According to HSE06, Mg_Hf defect near the interface between amorphous HfO₂ and the amorphous InGaZn₄O₇ beneath it (0.7 Å from interface 1 in a-HfO₂, coordinated by 5 O) (remark: one site in one model; a metastable level; not converged with the cell's size; this method missed its lab check) has a (-1/-2) charge transition level above the VBM of amorphous InGaZn₄O₇ of 1.51 eV, an E_c − E(-1/-2), amorphous InGaZn₄O₇ of 0.96 eV, a (-1/-2) charge transition level above the VBM of amorphous HfO₂ of 1.24 eV and an E_c − E(-1/-2), amorphous HfO₂ of 4.31 eV.